Computed values

At the GGA-PBEsol level, Cl₅Cs₂ISn₂ [Amm2] (biaxial ε_∥ = +1%, (001) plane) shows a calculated minimum direct energy gap of 0.916 eV.

At the r2SCAN+SOC level, MgTe₆Zn₅ [P3̄1m] shows a near-Fermi-level density of states (DOS, window half-width ≈ 0.4 eV) of 0.254 states/eV per atom.

According to HSE, Ag4Cd [Immm] has a calculated band-gap energy of 0.00 eV.

According to PET-OMAD-S (machine-learned potential), AlGeSrZn₂ [I4mm] (remark: without LO-TO splitting) has a highest phonon wavenumber at q = 0 (without LO–TO splitting) of 317 cm⁻¹.

At the GGA-PBEsol level, AgCl₆CsFrGa [F4̄3m] (remark: doubtful) shows a harmonic average of the effective mass of holes over crystal directions of 0.659 m_0.

According to GGA-PBEsol, CZnZr₂ [R3̄m] has a bulk resistivity at room temperature of 21.6 μΩ-cm.

At the GGA-PBEsol level, Al₂MoPt [P4/mmm] (biaxial ε_∥ = -1%, (001) plane) shows a volume per atom of 14.4 Å³ per atom.

According to r²SCAN, AgAu₂Sn [I4̄m2] has a phonon-limited basal-plane resistivity at 300 K of 13.21 μΩ-cm, a c-axis ρ_e-ph at 300 K of 23.70 μΩ-cm, a λ_e-ph of 0.512 and an electronic mean free path ℓ at 300 K of 8.799 nm.

At the DFT-LDA level, Br₂La₂P [C2/m] shows a near-Fermi-level density of states (DOS, window half-width ≈ 0.4 eV) of 0.334 states/eV per atom.

At the HSE level, La2CdPbO4Br2 [Amm2] shows a calculated band-gap energy of 3.36 eV.

According to r²SCAN, AgAuRb₂Se₂ [C2/m] has a cell length a of 15.59 Å, a lattice constant b of 5.026 Å, a lattice parameter c of 5.538 Å, a ρ of 4.852 g/cm^3, an average nearest-neighbor distance of 2.792 Å and a lattice parameter β (conventional cell) of 90.62 deg.

According to r²SCAN, Al₂GaSb₃ [Imm2] has a volume per atom of 29.3 Å³ per atom.